Task: estimate the r2SCAN shifted to the HSE06 gap result for SrCaTi$_{2}$O$_{6}$ (space group Cmcm).
Answer: zero-frequency electronic refractive index 2.23, ε$_{inf}$ 4.98, real part of the complex refractive index at 589 nm 2.32, long-wavelength Δn 0.025, Δn at 589 nm 0.027 and ν$_{d}$ 18